First-principles data

Formula  Space group  Case  Functional  Remark  Result
ZnO  P63mc  Hg on Zn's site at the I2 stacking fault on (0001), charge 0  HSE06 on r²SCAN geometries  not checked against measurements  ΔE_seg (site adjacent to the fault plane, nearest position, negative = segregation favored) -0.078 eV
gas-phase dissociative electron attachment e⁻ + Nb(NtBu)H3 → NbH3⁻ + NtBu  -  -  ωB97M-V//ωB97X-D3(BJ)  not checked against measurements; unsure, as CCSD(T) disagrees; the double hybrid and the other functionals disagree  0 K thermochemical threshold energy 4.45 eV
H-adsorbed NiSi(010) (14.2 atoms/nm² on the bare surface, Pnma setting with b shortest)  -  reaction H(g) → H(surface), 1.13 nm² cell  RPBE//r²SCAN+rVV10  not checked against measurements; a rebuilt layer, which a real surface needn't reach; the starting surface has a lower form  average ΔE of reaction over the coverage range from zero to the present coverage -2.41 eV
gas-phase dissociative ionization e⁻ + SbH2Ph → SbHPh⁺ + H + 2 e⁻  -  -  r²SCAN-D4//ωB97X-D3(BJ)  not checked against measurements  0 K thermochemical threshold energy 10.07 eV